Task: estimate the r²SCAN result for orthorhombic ordered Cd0.4Zn0.6Se0.8Te0.2 [Imm2] (remark: doubtful).
Answer: total (electronic + ionic) dielectric constant 10.2

Q: What does r²SCAN give for NaAsS2 [Cc]?
A: The total (electronic + ionic) dielectric constant is 7.9.

Q: What does r²SCAN give for hexagonal Hf2N2Se [P63/mmc]?
A: The total (electronic + ionic) dielectric constant is 21.1.

Q: What does PBEsol give for Ba2Cu2STe2 [C2/m] (remark: doubtful)?
A: The total (electronic + ionic) dielectric constant is 17.6.